Calculated properties

In2Bi in P63/mmc | r2SCAN+rVV10 | optical absorption per unit volume of a small spherical particle in water between 400 and 700 nm 7.1 μm²/μm³ | optical absorption per unit volume of a small spherical particle in water between 700 and 1350 nm 2.2 μm²/μm³